Calculated properties

Task: estimate the r²SCAN + Landauer transport result for the Σ37 (743)[-111] symmetric tilt grain boundary in fcc Rh (remark: this method missed its lab check).
Answer: area-specific resistance 0.407 fΩ m², electron reflection coefficient R (mean) 48.5 % and Landauer conductance divided by cross-sectional area 1.190 ×10¹⁵ S/m²

Task: estimate the PBEsol + Landauer transport result for an asymmetric tilt grain boundary in fcc Cu with tilt axis [110], θ = 78.6° and GB planes (0 0 1)/(7̄ 7 2) (remark: the same calculation in r2SCAN missed its lab check; a lower structure may exist; may depend on the cell's size; may not be converged).
Answer: area-specific resistance 0.153 fΩ m², ⟨R⟩ for electrons impinging from the (0 0 1) grain 13.1 %, ⟨R⟩ for electrons impinging from the (7̄ 7 2) grain 16.5 % and Landauer conductance divided by cross-sectional area 0.9679 ×10¹⁵ S/m²

Task: estimate the PBEsol + Landauer transport result for the Σ51 (117)[1-10] symmetric tilt grain boundary in CsCl-type RhAl (remark: the same calculation in r2SCAN missed its lab check on pure metals' clean boundaries).
Answer: area-specific resistance 2.05 fΩ m², electron reflection coefficient R (mean) 49.1 % and Landauer conductance divided by cross-sectional area 0.2399 ×10¹⁵ S/m²

Task: estimate the PBEsol + Landauer transport result for the Σ31 (651)[-111] symmetric tilt grain boundary in CsCl-type NiAl (remark: the same calculation in r2SCAN missed its lab check on pure metals' clean boundaries; a lower structure may exist; may depend on the cell's size).
Answer: area-specific resistance 0.495 fΩ m², electron reflection coefficient R (mean) 34.0 % and Landauer conductance divided by cross-sectional area 0.6875 ×10¹⁵ S/m²

Task: estimate the r²SCAN + Landauer transport result for the (101̄1) boundary between twin-related grains of WC-type MoP (remark: this method missed its lab check on pure metals' clean boundaries; may not be converged).
Answer: area-specific resistance 1.45 fΩ m², electron reflection coefficient R (mean) 49.8 % and Landauer conductance divided by cross-sectional area 0.3439 ×10¹⁵ S/m²

Task: estimate the LAK + Landauer transport result for the antiphase boundary on (0 0 1) with displacement vector 1/2[1 0 0] in fluorite AuAl2 (remark: the same calculation in r2SCAN missed its lab check on pure metals' clean boundaries).
Answer: area-specific resistance 0.607 fΩ m², electron reflection coefficient R (mean) 30.8 % and Landauer conductance divided by cross-sectional area 0.5078 ×10¹⁵ S/m²

Q: What does LAK + Landauer transport give for the Σ67 (337)[1-10] symmetric tilt grain boundary in fcc Au (remark: the same calculation in r2SCAN missed its lab check; a lower structure may exist; may depend on the cell's size; the boundary changed form in its last relaxation)?
A: The area-specific resistance is 0.0958 fΩ m², the electron reflection coefficient R (mean) is 7.71 % and the Landauer conductance divided by cross-sectional area is 0.8049 ×10¹⁵ S/m².

Q: What does r²SCAN + Landauer transport give for the C54 TiSi2(001) / 4 atomic planes of hcp Ti(0001) / C54 TiSi2(001) junction (bottom/middle/top, coincidence cell of 7:19:7 surface cells, strained by ≤ 1.2%, close-packed rows at 11° (middle vs bottom) and 11° (top vs middle), c > b > a) (remark: this method missed its lab check on sharp joins of pure metals; an idealized interface; a lower structure may exist)?
A: The area-specific resistance is 4.25 fΩ m², the electron reflection coefficient R (mean) is 69.3 % and the Landauer conductance divided by cross-sectional area is 0.1630 ×10¹⁵ S/m².

Task: estimate the PBEsol + Landauer transport result for the asymmetric 21.8° grain boundary (1 -5 3)/(1 -17 5) (Σ21) in fcc Ir (remark: the same calculation in r2SCAN missed its lab check).
Answer: area-specific resistance 0.478 fΩ m², ⟨R⟩ for electrons impinging from the (1 5̄ 3) grain 49.3 %, ⟨R⟩ for electrons impinging from the (1 1̄7 5) grain 49.6 % and Landauer conductance divided by cross-sectional area 1.035 ×10¹⁵ S/m²

Q: What does r²SCAN + Landauer transport give for 12.3 H atoms per nm² between two hcp Ru(0001) crystals (stacking from bottom to top, close-packed rows parallel) (remark: this method missed its lab check on sharp joins of pure metals; an idealized interface)?
A: The area-specific resistance is 0.112 fΩ m², the electron reflection coefficient R (mean) is 16.0 % and the Landauer conductance divided by cross-sectional area is 1.426 ×10¹⁵ S/m².

Task: estimate the r²SCAN + Landauer transport result for the Σ35 (513)[11-2] symmetric tilt grain boundary in bcc Ta (remark: this method missed its lab check; may depend on the cell's size).
Answer: area-specific resistance 1.01 fΩ m², electron reflection coefficient R (mean) 63.6 % and Landauer conductance divided by cross-sectional area 0.6309 ×10¹⁵ S/m²

Q: What does LAK + Landauer transport give for the asymmetric 35.4° grain boundary (1 -4 1)/(-11 -4 5) (Σ27) in CsCl-type RuAl (remark: the same calculation in r2SCAN missed its lab check on pure metals' clean boundaries; a form of nearly equal energy has another resistance)?
A: The area-specific resistance is 1.77 fΩ m², the ⟨R⟩ for electrons impinging from the (1 4̄ 1) grain is 69.6 %, the ⟨R⟩ for electrons impinging from the (1̄1 4̄ 5) grain is 70.7 % and the Landauer conductance divided by cross-sectional area is 0.3959 ×10¹⁵ S/m².

Q: What does LAK + Landauer transport give for the bcc Mo(110) / FeB-type HfSi(010) junction (bottom-to-top order, 10:2 surface-cell match, maximum strain 2.8%, 4° twist between close-packed rows of successive crystals) (remark: the same calculation in r2SCAN missed its lab check on sharp joins of pure metals; an idealized interface; may not be converged; a lower structure may exist)?
A: The area-specific resistance is 6.16 fΩ m², the ⟨R⟩ for electrons impinging from the bottom Mo lead is 89.3 %, the average electron reflection probability on incidence from the upper HfSi is 54.9 % and the Landauer conductance divided by cross-sectional area is 0.1171 ×10¹⁵ S/m².

Task: estimate the LAK + Landauer transport result for the fcc Cu(111) / Mo-terminated A15 Mo3Al(001) junction (bottom layer first, 18 lower to 4 upper surface cells, strain at most 2.2%, close-packed rows parallel) (remark: the same calculation in r2SCAN missed its lab check on sharp joins of pure metals; an idealized interface).
Answer: area-specific resistance 2.11 fΩ m², ⟨R⟩ for electrons impinging from the bottom Cu lead 73.6 %, average electron reflection probability on incidence from the upper Mo₃Al 50.6 % and Landauer conductance divided by cross-sectional area 0.2940 ×10¹⁵ S/m²

Q: What does LAK + Landauer transport give for the fcc Cu(111) / fluorite PtAl2(110) junction (listed from the bottom up, matched at 14:3 surface cells, strained by up to 2.4%, each crystal's close-packed rows turned from the last one's by 4°) (remark: the same calculation in r2SCAN missed its lab check on sharp joins of pure metals; an idealized interface)?
A: The area-specific resistance is 0.441 fΩ m², the ⟨R⟩ for electrons impinging from the bottom Cu lead is 38.9 %, the average electron reflection probability on incidence from the upper PtAl₂ is 21.4 % and the Landauer conductance divided by cross-sectional area is 0.6833 ×10¹⁵ S/m².

Task: estimate the PBEsol + spin-orbit coupling + Landauer transport result for the C40 TaSi2(0001) / 4 atomic planes of hcp Ru(0001) / C40 TaSi2(0001) junction (from bottom to top, 1:3:1 cell coincidence, strain no more than 1.3%, close-packed rows aligned) (remark: the same calculation in r2SCAN missed its lab check on sharp joins of pure metals; an idealized interface; a lower structure may exist).
Answer: area-specific resistance 4.55 fΩ m², electron reflection coefficient R (mean) 60.5 % and Landauer conductance divided by cross-sectional area 0.1329 ×10¹⁵ S/m²

Q: What does PBEsol + Landauer transport give for the asymmetric 38.8° grain boundary (-8 -11 10)/(16 -5 -2) (Σ95) in L12 Al3Sc (remark: the same calculation in r2SCAN missed its lab check on pure metals' clean boundaries)?
A: The area-specific resistance is 1.90 fΩ m², the ⟨R⟩ for electrons impinging from the (8̄ 1̄1 10) grain is 50.5 %, the ⟨R⟩ for electrons impinging from the (16 5̄ 2̄) grain is 53.0 % and the Landauer conductance divided by cross-sectional area is 0.2728 ×10¹⁵ S/m².

Q: What does LAK + Landauer transport give for the hcp Ru(0001) / 3 atomic planes of Ta-terminated rock-salt TaN(111) / hcp Ru(0001) junction (layers named in order from the bottom, domain matching 4:3:4 in surface cells, strain within 0.3%, close-packed rows offset in azimuth by 30° then 30° relative to the preceding layer) (remark: the same calculation in r2SCAN missed its lab check on sharp joins of pure metals; an idealized interface)?
A: The area-specific resistance is 0.946 fΩ m², the electron reflection coefficient R (mean) is 61.2 % and the Landauer conductance divided by cross-sectional area is 0.6473 ×10¹⁵ S/m².

Task: estimate the PBEsol + Landauer transport result for the Σ31 (651)[-111] symmetric tilt grain boundary in bcc W (remark: the same calculation in r2SCAN missed its lab check).
Answer: area-specific resistance 1.00 fΩ m², electron reflection coefficient R (mean) 47.4 % and Landauer conductance divided by cross-sectional area 0.4720 ×10¹⁵ S/m²

Task: estimate the PBEsol + Landauer transport result for the symmetric Σ13(320)[001] tilt boundary in an fcc silver bicrystal (remark: the same calculation in r2SCAN missed its lab check).
Answer: area-specific resistance 0.125 fΩ m², electron reflection coefficient R (mean) 10.1 % and Landauer conductance divided by cross-sectional area 0.8065 ×10¹⁵ S/m²

Q: What does r²SCAN + Landauer transport give for the Σ3 (110) twist grain boundary in CsCl-type IrAl (remark: this method missed its lab check on pure metals' clean boundaries; may not be converged)?
A: The area-specific resistance is 10.9 fΩ m², the electron reflection coefficient R (mean) is 77.1 % and the Landauer conductance divided by cross-sectional area is 0.07069 ×10¹⁵ S/m².

Task: estimate the r²SCAN + Landauer transport result for the fcc Ir(111) / 4 atomic planes of fcc Rh(111) / fcc Ir(111) junction (listed from the bottom up, strained by up to 0.8%, close-packed rows parallel, the two leads aligned) (remark: this method missed its lab check on sharp joins of pure metals; an idealized interface).
Answer: area-specific resistance 0.0557 fΩ m², electron reflection coefficient R (mean) 9.59 % and Landauer conductance divided by cross-sectional area 1.721 ×10¹⁵ S/m²

Q: What does LAK + Landauer transport give for the bcc W(110) / Al-terminated θ-CuAl2(110) junction (bottom-to-top order, 11:4 surface-cell match, maximum strain 2.3%, 13° twist between close-packed rows of successive crystals) (remark: the same calculation in r2SCAN missed its lab check on sharp joins of pure metals; an idealized interface; may not be converged; a lower structure may exist)?
A: The area-specific resistance is 3.20 fΩ m², the ⟨R⟩ for electrons impinging from the bottom W lead is 67.7 %, the average electron reflection probability on incidence from the upper CuAl₂ is 74.1 % and the Landauer conductance divided by cross-sectional area is 0.2219 ×10¹⁵ S/m².

Task: estimate the LAK + Landauer transport result for the fcc Cu(111) / D022 Al3Nb(112) junction (bottom-to-top order, 15:3 surface-cell match, maximum strain 2.1%, 11° twist between close-packed rows of successive crystals) (remark: the same calculation in r2SCAN missed its lab check on sharp joins of pure metals; an idealized interface; sensitive to the cell, as the crystal has few channels).
Answer: area-specific resistance 7.67 fΩ m², ⟨R⟩ for electrons impinging from the bottom Cu lead 93.3 %, average electron reflection probability on incidence from the upper Al₃Nb 21.2 % and Landauer conductance divided by cross-sectional area 0.07466 ×10¹⁵ S/m²

Task: estimate the r²SCAN + Landauer transport result for the Σ3 (22-1)/(001)[1-10] asymmetric tilt grain boundary in fluorite CoSi2 (remark: this method missed its lab check on pure metals' clean boundaries; a lower structure may exist; may not be converged).
Answer: area-specific resistance 2.74 fΩ m², ⟨R⟩ for electrons impinging from the (221̄) grain 69.1 %, ⟨R⟩ for electrons impinging from the (001) grain 68.2 % and Landauer conductance divided by cross-sectional area 0.2510 ×10¹⁵ S/m²

Task: estimate the LAK + Landauer transport result for the (112̄6) boundary between twin-related grains of WC-type TaN (remark: the same calculation in r2SCAN missed its lab check on pure metals' clean boundaries; sensitive to the cell, as the crystal has few channels).
Answer: area-specific resistance 294 fΩ m², electron reflection coefficient R (mean) 85.0 % and Landauer conductance divided by cross-sectional area 0.002891 ×10¹⁵ S/m²

Task: estimate the r²SCAN + Landauer transport result for the CsCl-type NiAl(110) / one sheet of 2H-MoS2 / CsCl-type NiAl(110) junction (layers listed bottom up, coincidence at 9:12:9 surface cells, strain ≤ 1.7%, successive twists 14° then 14° between close-packed directions, zigzag direction for the 2D sheet) (remark: this method missed its lab check on sharp joins of pure metals; an idealized interface).
Answer: area-specific resistance 2.75 fΩ m², electron reflection coefficient R (mean) 73.9 % and Landauer conductance divided by cross-sectional area 0.2686 ×10¹⁵ S/m²

Task: estimate the r²SCAN + Landauer transport result for the Σ51 (117)[1-10] symmetric tilt grain boundary in bcc Mo (remark: this method missed its lab check).
Answer: area-specific resistance 0.690 fΩ m², electron reflection coefficient R (mean) 46.0 % and Landauer conductance divided by cross-sectional area 0.6675 ×10¹⁵ S/m²

Q: What does PBEsol + Landauer transport give for the [12̄10] symmetric tilt grain boundary with boundary plane (202̄5) in hcp Os (remark: the same calculation in r2SCAN missed its lab check; a lower structure may exist; may depend on the cell's size)?
A: The area-specific resistance is 0.812 fΩ m², the electron reflection coefficient R (mean) is 54.6 % and the Landauer conductance divided by cross-sectional area is 0.6728 ×10¹⁵ S/m².

Task: estimate the r²SCAN + Landauer transport result for the bcc Mo(110) / 7.5 Cl atoms per nm² / CsCl-type NiAl(110) junction (listed from the bottom up, matched at 9:6 surface cells, strained by up to 2.5%, each crystal's close-packed rows turned from the last one's by 16°) (remark: this method missed its lab check on sharp joins of pure metals; an idealized interface).
Answer: area-specific resistance 3.01 fΩ m², ⟨R⟩ for electrons impinging from the bottom Mo lead 77.1 %, average electron reflection probability on incidence from the upper NiAl 75.9 % and Landauer conductance divided by cross-sectional area 0.2543 ×10¹⁵ S/m²

Q: What does r²SCAN + Landauer transport give for the Al-terminated θ-CuAl2(110) / 4 atomic planes of bcc Mo(110) / Al-terminated θ-CuAl2(110) junction (listed from the bottom up, matched at 5:15:5 surface cells, strained by up to 3.6%, each crystal's close-packed rows turned from the last one's by 2° then 2°) (remark: this method missed its lab check on sharp joins of pure metals; an idealized interface; may not be converged)?
A: The area-specific resistance is 1.76 fΩ m², the electron reflection coefficient R (mean) is 60.8 % and the Landauer conductance divided by cross-sectional area is 0.3446 ×10¹⁵ S/m².

Task: estimate the PBEsol + Landauer transport result for the fcc Rh(111)/rocksalt TaC(001)/fcc Rh(111) heterostructure with a TaC thickness of 4 atomic planes (bottom-to-top order, 5:3:5 commensurate interface supercell (surface cells per layer), max. strain 2.9%, layer-to-layer twist of close-packed rows 14°, then 14°, top and bottom electrodes aligned) (remark: the same calculation in r2SCAN missed its lab check on sharp joins of pure metals; an idealized interface).
Answer: area-specific resistance 1.83 fΩ m², electron reflection coefficient R (mean) 80.2 % and Landauer conductance divided by cross-sectional area 0.4374 ×10¹⁵ S/m²